Simulation summary

HSE06 hybrid DFT gives substitutional Sb on the Ge site in stannite copper zinc germanium selenide an E_ZPL (hole capture, initial charge 0) of 0.55 eV, a relaxation energy E_rel (hole capture, initial charge 0) of 0.23 eV, a mean phonon energy E_ph for capture of a hole by the 0 charge state of 22 meV, a lower limit on the Huang–Rhys factor for hole capture by a center of charge 0 of 10.5, a classical barrier height E_b for nonradiative h⁺ capture at q = 0 of 0.11 eV and a photoluminescence peak energy for radiative recombination of a valence-band hole with the defect in charge state 0 of 0.32 eV.
r2SCAN with HSE06 band edges gives F on S's site in NaCuTiS3 (space group Pnma) (site 4c at 0.09 0.25 0.57) (remark: further charges may be stable) an E_ZPL (hole capture, initial charge 0) of 0.70 eV.
r2SCAN with HSE06 band edges gives an O-on-F antisite in monoclinic Ca7NbSi4O17F (space group Pc) a ZPL energy for electron capture by the 0 charge state of 3.89 eV, a reorganisation energy λ for electron capture by a centre of charge 0 of 1.46 eV, a mean phonon energy of the q → q − 1 electron-capture transition with q = 0 of 51 meV, a free-to-bound emission peak (radiative electron capture, initial q = 0) of 2.43 eV and a free-to-bound emission linewidth at 300 K (electron capture in charge state 0) of 0.74 eV.
r2SCAN with HSE06 band edges predicts that a W-on-In antisite in monoclinic silver indium tungstate (AgInW2O8) (space group P2/c) (remark: further charges may be stable) has a ZPL energy for electron capture by the +3 charge state of 1.78 eV, a reorganisation energy λ for electron capture by a centre of charge +3 of 0.57 eV, a mean phonon energy of the q → q − 1 electron-capture transition with q = +3 of 70 meV, a free-to-bound emission peak (radiative electron capture, initial q = +3) of 1.21 eV and a free-to-bound emission linewidth at 300 K (electron capture in charge state +3) of 0.50 eV.
r2SCAN with HSE06 band edges gives a Cs-site vacancy in β-Cs2I4O11 (Wyckoff 4e, x = 0.12, y = 0.25, z = 0.06) a ZPL energy for electron capture by the 0 charge state of 3.35 eV, a reorganisation energy λ for electron capture by a centre of charge 0 of 1.54 eV, a mean phonon energy of the q → q − 1 electron-capture transition with q = 0 of 45 meV, a Huang–Rhys factor (lower bound) for electron capture in the 0 charge state of 34.5, a configuration-coordinate crossing-point barrier for electron capture by the 0 charge state of 0.53 eV and a free-to-bound emission peak (radiative electron capture, initial q = 0) of 1.80 eV.
r2SCAN with HSE06 band edges gives substitutional C on the O site in triclinic niobium pentoxide (Nb2O5) (space group P1) (crystallographic site 1a located at 0.44, 0.32, 0.56) a ZPL energy for electron capture by the +2 charge state of 1.72 eV, a reorganisation energy λ for electron capture by a centre of charge +2 of 1.21 eV, a mean phonon energy of the q → q − 1 electron-capture transition with q = +2 of 71 meV, a Huang–Rhys factor (lower bound) for electron capture in the +2 charge state of 17.0 and a configuration-coordinate crossing-point barrier for electron capture by the +2 charge state of 0.05 eV.
r2SCAN with HSE06 band edges gives a vanadium-on-Mg antisite in orthorhombic CuMgVO4 (space group Cmcm) (remark: further charges may be stable) an E_ZPL (hole capture, initial charge 0) of 1.43 eV, a relaxation energy E_rel (hole capture, initial charge 0) of 0.34 eV, a mean phonon energy E_ph for capture of a hole by the 0 charge state of 64 meV, a photoluminescence peak energy for radiative recombination of a valence-band hole with the defect in charge state 0 of 1.09 eV and a full width at half maximum of the emission band at 300 K for hole capture at charge 0 of 0.38 eV.
r2SCAN with HSE06 band edges gives substitutional Eu on the Sc site in rhombohedral ScWN3 (space group R3c) an E_ZPL (hole capture, initial charge -1) of 1.78 eV, a relaxation energy E_rel (hole capture, initial charge -1) of 0.20 eV, a mean phonon energy E_ph for capture of a hole by the -1 charge state of 69 meV, a photoluminescence peak energy for radiative recombination of a valence-band hole with the defect in charge state -1 of 1.58 eV and a full width at half maximum of the emission band at 300 K for hole capture at charge -1 of 0.30 eV.